First-principles data

Crystal, System, Theory, Remark, Result
clean monoclinic ZrO2(-111) surface, "C atom (in C4H10N; bonded to 2 H, N and C; one of 2 alike) of reacted Ta(NtBu)(NEt2)3 (split into C12H29N3Ta (on O and Zr) and C4H10N (on Zr)), surface coverage 0.56 nm⁻²", HSE06 ΔSCF on r²SCAN+rVV10 geometries, not checked against measurements; other products may be lower, "core-level C 1s binding-energy shift (relative to C bonded to 2 H, N and C in gaseous Ta(NtBu)(NEt2)3, a mean over 6 such atoms) -0.68 eV"
bare TiN(100), "C atom (in C4H12NSi; bonded to N and 3 C) of the adsorbed product of the step SiH2(NHtBu)2 → SiH2(NHtBu)* + NHtBu*, coverage 0.86 per nm²", PBEsol ΔSCF on r²SCAN+rVV10 geometries, not checked against measurements; the program warned about the relaxation's electronic state; the product may have lower forms; the hole is probably overscreened in this small cell, "core-level C 1s binding-energy shift (relative to C bonded to N and 3 C in gaseous SiH2(NHtBu)2, after adding the adsorbate-free surface's work function) -0.99 eV"
clean Ru(0001) surface, "C atom (in C14H18Ru; bonded to 3 C and Ru) of reacted Ru(EtCp)2 (rearranged), surface coverage 0.99 nm⁻²", RPBE ΔSCF on r²SCAN+rVV10 geometries, "not checked against measurements; other products may be lower; a charge-transfer final state, so the main line may lie higher", "core-level C 1s binding-energy shift (relative to C bonded to 3 C and Ru in gaseous Ru(EtCp)2, after adding the adsorbate-free surface's work function) -0.35 eV"
"bare Si(100), with buckled dimers (p(2×2))", "C atom (bonded to H and 2 C, and to Si of the surface; one of 2 alike) of intact adsorbed aniline, coverage 0.85 per nm²", PBEsol ΔSCF on r²SCAN+rVV10 geometries, not checked against measurements, "ΔEB C 1s vs. gas-phase aniline C bonded to H and 2 C, mean over 2 such atoms -0.24 eV"
clean RuAl(110) surface, "C atom (bonded to H, C and 2 Co, and to Al of the surface) of intact adsorbed dicobalt hexacarbonyl tert-butylacetylene, surface coverage 1.00 nm⁻²", PBEsol ΔSCF on r²SCAN+rVV10 geometries, "not checked against measurements; partly dissociated, with a bond stretched by over 18%; at best metastable, as a reacted form is lower", "core-level C 1s binding-energy shift (relative to C bonded to H, C and 2 Co in gaseous CCTBA, after adding the adsorbate-free surface's work function) -1.42 eV"
clean surface of Al2O3 in the amorphous phase, "C atom (in C2H5S; bonded to 2 H, C and S) of reacted EtSH (split into C2H5S (on Al) and H (on O)), surface coverage 0.90 nm⁻²", HSE06 ΔSCF on r²SCAN+rVV10 geometries, "not checked against measurements; one small patch, and a learned potential made the glass; other products may be lower", "core-level C 1s binding-energy shift relative to C bonded to 2 H, C and S in gaseous EtSH -1.20 eV"
hydroxyl-covered monoclinic HfO2(-111) with OH densities of 2.3 nm⁻² (terminal) and 2.3 nm⁻² (bridging), "C atom (bonded to 2 C and 2 Co) of intact adsorbed dicobalt hexacarbonyl tert-butylacetylene, surface coverage 0.76 nm⁻²", HSE06 ΔSCF on r²SCAN+rVV10 geometries, "not checked against measurements; less sure, as electrons probably drifted into a level that the hole pulls down", core-level C 1s binding-energy shift (relative to C bonded to 2 C and 2 Co in gaseous CCTBA) -0.13 eV
"Si0.5Ge0.5(100) with Si–OH and Ge–H on every dimer, alternating sides along the dimer row", "C atom (in C2H5; bonded to 3 H and C) of reacted ZnEt2 (split into C2H5Zn (on Ge and O) and C2H5 (on Si)), surface coverage 0.82 nm⁻²", HSE06 ΔSCF on r²SCAN+rVV10 geometries, not checked against measurements; one random arrangement of the alloy; other products may be lower, ΔBE(C 1s) relative to the C bonded to 3 H and C in gaseous diethylzinc -1.29 eV
hydrogen-free diamond(100) (2×1) symmetric-dimer surface, "C atom (in C2H5O; bonded to 2 H, O and C) of reacted EtOH (split into C2H5O (on C) and H (on C)), surface coverage 0.99 nm⁻²", r²SCAN ΔSCF on r²SCAN+rVV10 geometries, not checked against measurements; other products may be lower, "C 1s CLS relative to the free EtOH molecule, C bound to 2 H, O and C -0.70 eV; initial-state part of the C 1s shift (relative to C bonded to 2 H, O and C in gaseous EtOH) 1.06 eV; final-state (screening) part of the C 1s shift (relative to C bonded to 2 H, O and C in gaseous EtOH) -1.76 eV"
SiO2/4H-SiC stack with (0001) and (000-1) interfaces (model 4), C atom (bonded to 1 C at 1.64 Å and 3 Si at 1.91 to 1.94 Å; 1.5 Å from the defect's centre; 1.3 Å into the 4H-SiC from the interface at the Si face (0001) of 4H-SiC) at a regular C-C bond with added NH (charge 0; 0.1 Å into the 4H-SiC from the interface at the Si face (0001) of 4H-SiC) in a stack, HSE06 ΔSCF, "atoms' shifts narrowly missed their lab check; one small model of the interface; a bond of the stack has broken; the named bond stays whole, and another breaks", change in the same atom's C 1s binding energy on introducing the defect -0.09 eV
"Ir(111), with a quarter layer of O in fcc hollows (2×2)", "C atom (bonded to H, 2 C and Pt; one of 3 alike) of intact adsorbed Pt(MeCp)Me3, coverage 0.98 per nm²", r²SCAN ΔSCF on r²SCAN+rVV10 geometries, not checked against measurements, "core-level C 1s binding-energy shift (relative to C bonded to H, 2 C and Pt in gaseous Pt(MeCp)Me3, a mean over 3 such atoms, after adding the adsorbate-free surface's work function) 0.12 eV; initial-state part of the C 1s shift (relative to C bonded to H, 2 C and Pt in gaseous Pt(MeCp)Me3, a mean over 3 such atoms, after adding the adsorbate-free surface's work function) 1.89 eV; final-state (screening) part of the C 1s shift (relative to C bonded to H, 2 C and Pt in gaseous Pt(MeCp)Me3, a mean over 3 such atoms, after adding the adsorbate-free surface's work function) -1.77 eV"
bare (0001) face of beta-Si3N4, "C atom (bonded to 3 H and Si; one of 3 alike) of intact adsorbed SiHMe3, surface coverage 0.67 nm⁻²", r²SCAN ΔSCF on r²SCAN+rVV10 geometries, "not checked against measurements; the surface is metastable, as it has a lower form; at best metastable, as a reacted form is lower", core-level C 1s binding-energy shift (relative to C bonded to 3 H and Si in gaseous SiHMe3) 0.18 eV; initial-state part of the C 1s shift (relative to C bonded to 3 H and Si in gaseous SiHMe3) 1.35 eV; final-state (screening) part of the C 1s shift (relative to C bonded to 3 H and Si in gaseous SiHMe3) -1.17 eV